W-Fe-Co compound WFeCo₆ (P4/mmm)
functional: PBEsol+DMFT
remark: not the ground state
theoretical band gap: 0.0 eV

Sc3InGaN5 (Imm2)
functional: LDA (VWN)
theoretical band gap: 0.9 eV

vanadium platinum silicide VPt₄Si₅ (P3m1), +0.8% biaxial strain in the (0001) plane
functional: PBEsol+DMFT
theoretical band gap: 0.0 eV

SiS₂ (I4/mcm), on the lattice of SiSe2
functional: HSE06+D3
theoretical band gap: 4.3 eV

AgYIn2I6 (R3), on the lattice of KYIn2I6
functional: r2SCAN meta-GGA
theoretical band gap: 2.7 eV

Li₂CuAsS₄ (Pc)
functional: LC-ωPBE
theoretical band gap: 7.5 eV

LuHI₂ (P6₃/mmc)
functional: rev-vdW-DF2
theoretical band gap: 2.7 eV

PNO₂F₆ (C2/m)
functional: GW (G0W0@r²SCAN)
theoretical band gap: 9.7 eV